DFT results

Crystal & Space group & System & Method & Result \\
\hline
Fe2O(NO3)4(001) slab & C2/c, #15 & - & r2SCAN+U+rVV10 & E_surf 0.18 J/m2 \\
Ta3Be2Si (tantalum beryllium silicide) & Cmcm, #63 & (112) face & DFT-r2SCAN & electron work function 4.19 eV \\